Simulation summary

DFT-r2SCAN gives an O vacancy holding one H in amorphous In2O3 (in cells of 150 atoms) (charge -1, with H bonded to In at 1.95 Å, In at 2.06 Å, and 2.64 Å from the nearest O) (remark: a learned potential made the glass; this method's wavenumbers just missed their lab check) a highest harmonic wavenumber of H of 1098 cm-1 and a Bader charge of H of -0.50 e.